Simulation summary

[r2SCAN+rVV10] CsTl2AgTe2 in Pmc21: Cs-site Vzz = -8.39 ×10²¹ V/m², ηQ(Cs) = 0.59, absolute value of eQV_zz/h at the cesium nucleus = 0.696 MHz, max. NQR freq. (Cs) = 0.144 MHz, Ag-site Vzz = 13.6 ×10²¹ V/m², ηQ(Ag) = 0.03
[r2SCAN] monoclinic KNa2CuF6 in P21/c: K-site Vzz = -4.13 ×10²¹ V/m², ηQ(K) = 0.38, absolute value of eQV_zz/h at the potassium nucleus = 6.02 MHz, max. NQR freq. (K) = 3.08 MHz, Na-site Vzz = -0.80 ×10²¹ V/m², ηQ(Na) = 0.47
[r2SCAN+rVV10] triclinic C2H5KN3O4PS in P-1: K-site Vzz = -1.47 ×10²¹ V/m², ηQ(K) = 0.41, absolute value of eQV_zz/h at the potassium nucleus = 2.14 MHz, max. NQR freq. (K) = 1.10 MHz, P-site Vzz = -4.99 ×10²¹ V/m², ηQ(P) = 0.88
[r2SCAN+rVV10] Ba3Al2S6 in C2/c: Al-site Vzz = 1.90 ×10²¹ V/m², ηQ(Al) = 0.78, absolute value of eQV_zz/h at the aluminum nucleus = 6.74 MHz, max. NQR freq. (Al) = 1.85 MHz
[r2SCAN] CaAu2GaSn in P4/nmm: Ca-site Vzz = 0.65 ×10²¹ V/m², ηQ(Ca) = 0.00, absolute value of eQV_zz/h at the calcium nucleus = 0.644 MHz, max. NQR freq. (Ca) = 0.138 MHz, Ga-site Vzz = -2.51 ×10²¹ V/m², ηQ(Ga) = 0.00
[r2SCAN] monoclinic MgFeW2N4 in P21/m: Mg-site Vzz = -1.21 ×10²¹ V/m², ηQ(Mg) = 0.01, absolute value of eQV_zz/h at the magnesium nucleus = 5.83 MHz, max. NQR freq. (Mg) = 1.75 MHz, Fe-site Vzz = 3.46 ×10²¹ V/m², ηQ(Fe) = 0.02
[r2SCAN+rVV10] Ba2ZrSe4 in I4/mmm: Ba-site Vzz = -4.48 ×10²¹ V/m², ηQ(Ba) = 0.00, absolute value of eQV_zz/h at the barium nucleus = 25.6 MHz, max. NQR freq. (Ba) = 12.8 MHz, Zr-site Vzz = -0.65 ×10²¹ V/m², ηQ(Zr) = 0.00
[r2SCAN] cubic Sr2TmReO6 in Fm-3m: Sr-site Vzz = 0.00 ×10²¹ V/m², Tm-site Vzz = 0.00 ×10²¹ V/m², Re-site Vzz = 0.00 ×10²¹ V/m², O-site Vzz = 1.37 ×10²¹ V/m², ηQ(O) = 0.00, absolute value of eQV_zz/h at the oxygen nucleus = 0.849 MHz
[r2SCAN] monoclinic La3Cu4In2 in C2/m: In-site Vzz = -3.53 ×10²¹ V/m², ηQ(In) = 0.16, absolute value of eQV_zz/h at the indium nucleus = 65.9 MHz, max. NQR freq. (In) = 11.0 MHz
[r2SCAN+rVV10] tetragonal C8H9CuF8N4Sb in P4/nmm: Cu-site Vzz = -13.7 ×10²¹ V/m², ηQ(Cu) = 0.00, absolute value of eQV_zz/h at the copper nucleus = 72.9 MHz, max. NQR freq. (Cu) = 36.4 MHz, Sb-site Vzz = -2.13 ×10²¹ V/m², ηQ(Sb) = 0.00
[r2SCAN+rVV10] monoclinic Al(OH)2I·2H2O in C2/c: Al-site Vzz = -1.50 ×10²¹ V/m², ηQ(Al) = 0.52, absolute value of eQV_zz/h at the aluminum nucleus = 5.30 MHz, max. NQR freq. (Al) = 1.52 MHz, I-site Vzz = 5.36 ×10²¹ V/m², ηQ(I) = 0.64
[r2SCAN] tetragonal Y2Ni4ZnSi3 in P-4m2: Y-site Vzz = 2.81 ×10²¹ V/m², ηQ(Y) = 0.28, Zn-site Vzz = -0.35 ×10²¹ V/m², ηQ(Zn) = 0.00, absolute value of eQV_zz/h at the zinc nucleus = 1.04 MHz, max. NQR freq. (Zn) = 0.311 MHz
[r2SCAN+rVV10] monoclinic In2SnSbTe4 in P2/m: Sb-site Vzz = -1.21 ×10²¹ V/m², ηQ(Sb) = 0.33, absolute value of eQV_zz/h at the antimony nucleus = 15.9 MHz, max. NQR freq. (Sb) = 4.68 MHz
[r2SCAN] tetragonal Y8CuGe5 in I-4: Cu-site Vzz = -7.23 ×10²¹ V/m², ηQ(Cu) = 0.00, absolute value of eQV_zz/h at the copper nucleus = 38.4 MHz, max. NQR freq. (Cu) = 19.2 MHz
[r2SCAN] La2Rh5Ge4 in Fmmm: La-site Vzz = 9.77 ×10²¹ V/m², ηQ(La) = 0.90, absolute value of eQV_zz/h at the lanthanum nucleus = 48.7 MHz, max. NQR freq. (La) = 9.53 MHz, Ge-site Vzz = -10.2 ×10²¹ V/m², ηQ(Ge) = 0.70
[r2SCAN+rVV10] trigonal ordered Cs1.5K0.5HgCl4 in P-3m1: K-site Vzz = -1.67 ×10²¹ V/m², ηQ(K) = 0.00, absolute value of eQV_zz/h at the potassium nucleus = 2.44 MHz, max. NQR freq. (K) = 1.22 MHz
[r2SCAN+rVV10] monoclinic Na2NpSbTe4 in P2/m: Sb-site Vzz = 3.80 ×10²¹ V/m², ηQ(Sb) = 0.61, absolute value of eQV_zz/h at the antimony nucleus = 49.8 MHz, max. NQR freq. (Sb) = 14.1 MHz
[r2SCAN] tetragonal Ni7SnSb2 in I4/mmm: Sn-site Vzz = -2.81 ×10²¹ V/m², ηQ(Sn) = 0.00, Sb-site Vzz = -8.29 ×10²¹ V/m², ηQ(Sb) = 0.00, absolute value of eQV_zz/h at the antimony nucleus = 109 MHz, max. NQR freq. (Sb) = 32.6 MHz
[r2SCAN] Mg2CoIrAs2 in Ibam: Mg-site Vzz = -1.44 ×10²¹ V/m², ηQ(Mg) = 0.03, absolute value of eQV_zz/h at the magnesium nucleus = 6.95 MHz, max. NQR freq. (Mg) = 2.09 MHz, Co-site Vzz = -1.48 ×10²¹ V/m², ηQ(Co) = 0.91
[r2SCAN] monoclinic Zr2V4Zn3N3 in C2/c: Zr-site Vzz = -1.42 ×10²¹ V/m², ηQ(Zr) = 0.85, absolute value of eQV_zz/h at the zirconium nucleus = 6.05 MHz, max. NQR freq. (Zr) = 1.64 MHz
[r2SCAN] trigonal Ca2RuGa6 in P-3m1: Ca-site Vzz = 1.72 ×10²¹ V/m², ηQ(Ca) = 0.00, absolute value of eQV_zz/h at the calcium nucleus = 1.70 MHz, max. NQR freq. (Ca) = 0.364 MHz, Ru-site Vzz = -1.49 ×10²¹ V/m², ηQ(Ru) = 0.00
[r2SCAN+rVV10] hexagonal ordered W0.5Mo0.5Te0.5Se1.5 in P-6m2: W-site Vzz = -19.0 ×10²¹ V/m², ηQ(W) = 0.00, Te-site Vzz = -19.4 ×10²¹ V/m², ηQ(Te) = 0.00
[r2SCAN] tetragonal VW7 in P4/mmm: V-site Vzz = 0.03 ×10²¹ V/m²
[r2SCAN] orthorhombic Sr4Au3Al in Pmm2: Al-site Vzz = 2.18 ×10²¹ V/m², ηQ(Al) = 0.69, absolute value of eQV_zz/h at the aluminum nucleus = 7.72 MHz, max. NQR freq. (Al) = 2.15 MHz